DFT results

BaMg2Ge2, slab cut parallel to the (100) plane, approx. thickness 9 Å, Cd instead of the outermost Mg by hybrid DFT (HSE06) → theoretical bandgap energy 0.00 eV
Zn2HgS3 (Cmc21, #36) by DFT (r2SCAN) → theoretical bandgap energy 1.53 eV
YAuO2 (R-3m, #166) by hybrid DFT (HSE06) → theoretical bandgap energy 3.62 eV
MgZn3Ge2O8 (R-3m, #166) by hybrid DFT (HSE06) → theoretical bandgap energy 3.59 eV
Ag3Cu2Al3 (R3m), (11-20) surface, 5.7 Å film by hybrid DFT (HSE06) → theoretical bandgap energy 0.00 eV
BaPd2Ga (11-20) (R-3m, #166), 8.8 Å thick film by hybrid DFT (HSE06) → theoretical bandgap energy 0.00 eV
Zn4SnGe3N8 (P1, #1) by hybrid DFT (HSE06) → theoretical bandgap energy 2.65 eV
LuVO3 perovskite (001), 7.7 Å thick film by DFT (r2SCAN) → theoretical bandgap energy 0.00 eV
BaCu2Al (10-10) (P63/mmc, #194), 7.4 Å thick film by hybrid DFT (HSE06) → theoretical bandgap energy 0.00 eV
Na3BrI2 (110) (I4/mmm, #139), 6.3 Å thick film by DFT (r2SCAN) → theoretical bandgap energy 4.78 eV
iridium monoboride (P-6m2, #187) by DFT (r2SCAN) → theoretical bandgap energy 0.00 eV
Sc3HfCu2 (110) (P4mm, #99), 4.5 Å thick film by hybrid DFT (HSE06) → theoretical bandgap energy 0.00 eV
CaZnSi (P63/mmc), (11-20) surface, 8.4 Å film by hybrid DFT (HSE06) → theoretical bandgap energy 0.72 eV
TiCo, slab cut parallel to the (001) plane, approx. thickness 8 Å, Ir instead of the outermost Co by BEEF-vdW → theoretical bandgap energy 0.00 eV
strontium metasilicate (R-3m, #166) by DFT (r2SCAN) → theoretical bandgap energy 5.37 eV
Ni3Ge4 (001) (C2/m, #12), 9.3 Å thick film by HISS → theoretical bandgap energy 0.00 eV
Nb2WCrC2 (P4mm), (110) surface, 6.7 Å film by hybrid DFT (HSE06) → theoretical bandgap energy 0.00 eV
In2Al3Sb5 (100) (I-4m2, #119), 4.5 Å thick film by HISS → theoretical bandgap energy 2.00 eV
ytterbium(II) bromide (010) (Pnnm, #58), 13.5 Å thick film by hybrid DFT (HSE06) (remark: 4f levels left out) → theoretical bandgap energy 5.62 eV
NaTaN2 (R-3m, #166) by DFT-PBEsol → theoretical bandgap energy 1.23 eV
MgPtPd4 (100) (Cmmm, #65), 3.9 Å thick film by HISS → theoretical bandgap energy 0.00 eV
Hg2SeTe (110) (I-42d, #122), 6.7 Å thick film by hybrid DFT (HSE06) → theoretical bandgap energy 1.37 eV
MoSeTe (Imm2), sheet, 2 layers by DFT (LDA) → theoretical bandgap energy 0.99 eV
YAgCuIn (F-43m) by DFT (LDA) → theoretical bandgap energy 0.00 eV